DFT results

| crystal | space group | theory | V/N [Å3/atom] |
|---|---|---|---|
| InZnScO4 | R3m, #160 | MACE-MPA-0 (machine-learned potential) | 13.1 |